Simulation summary

crystal & system & functional & remark & result \\
\hline
free-standing HfO2 slab (parent phase: tetragonal P42/nmc, orientation: (101), cation layers: 8) & indexed with a = 3.6 Å, b = 3.6 Å, c = 5.2 Å, 4 × (O → 2 F) per 45 Å² surface cell on each side & r2SCAN+rVV10 & not checked against measurements; it may have no barrier to the lower form; only metastable & average net cation charge from Bader analysis in cation layer 1, counted from the termination with the higher vacuum level 2.74 e; average net cation charge from Bader analysis in cation layer 2, counted from the termination with the higher vacuum level 2.67 e; average net cation charge from Bader analysis in cation layer 3, counted from the termination with the higher vacuum level 2.68 e; average net cation charge from Bader analysis in cation layer 4, counted from the termination with the higher vacuum level 2.67 e; average net cation charge from Bader analysis in cation layer 5, counted from the termination with the higher vacuum level 2.67 e; average net cation charge from Bader analysis in cation layer 6, counted from the termination with the higher vacuum level 2.67 e \\
free-standing Hf0.5Zr0.5O2 slab (parent phase: tetragonal P42/nmc, orientation: (100), cation layers: 16) & 3.6 x 3.6 x 5.2 Å reference cell for hkl, interleaved Hf and Zr planes, uncovered surfaces & r2SCAN+rVV10 & not checked against measurements & average cation Bader charge in cation layer 1 from the surface (averaged over both surfaces) 2.61 e; average cation Bader charge in cation layer 2 from the surface (averaged over both surfaces) 2.64 e; average cation Bader charge in cation layer 3 from the surface (averaged over both surfaces) 2.65 e; average cation Bader charge in cation layer 4 from the surface (averaged over both surfaces) 2.68 e; average cation Bader charge in cation layer 5 from the surface (averaged over both surfaces) 2.67 e; average cation Bader charge in cation layer 6 from the surface (averaged over both surfaces) 2.68 e \\
isolated slab with 5 metal-atom layers built from bulk ferroelectric Pca21 ZrO2 in the (111) orientation & polar c axis, 1 O replaced with Cl (2 Cl per O) on each face of a 46 Å² surface cell & r2SCAN+rVV10 & not checked against measurements; it may have no barrier to the lower form; only metastable & mean Bader charge of the cations in cation layer 1 from the face the polarization points toward 2.63 e; mean Bader charge of the cations in cation layer 2 from the face the polarization points toward 2.68 e; mean Bader charge of the cations in cation layer 3 from the face the polarization points toward 2.68 e; mean Bader charge of the cations in cation layer 4 from the face the polarization points toward 2.68 e; mean Bader charge of the cations in cation layer 5 from the face the polarization points toward 2.64 e \\
6-cation-layer unsupported (112) slab of anatase TiO2 (space group I41/amd) & uncapped, biaxial strain: -2% & r2SCAN+rVV10 & not checked against measurements & average cation Bader charge in cation layer 1 from the surface (averaged over both surfaces) 2.24 e; average cation Bader charge in cation layer 2 from the surface (averaged over both surfaces) 2.35 e; average cation Bader charge in cation layer 3 from the surface (averaged over both surfaces) 2.35 e \\
a free-standing (010) film of 10 cation layers cut from β (C2/m) Ga2O3 & indexed on a 12.2 × 3.0 × 5.8 Å cell, with 10 H2O taken up on each face per 69 Å² cell & r2SCAN+rVV10 & not checked against measurements & average cation Bader charge in cation layer 1 from the surface (averaged over both surfaces) 1.96 e; average cation Bader charge in cation layer 2 from the surface (averaged over both surfaces) 1.96 e; average cation Bader charge in cation layer 3 from the surface (averaged over both surfaces) 1.96 e; average cation Bader charge in cation layer 4 from the surface (averaged over both surfaces) 1.95 e; average cation Bader charge in cation layer 5 from the surface (averaged over both surfaces) 1.95 e \\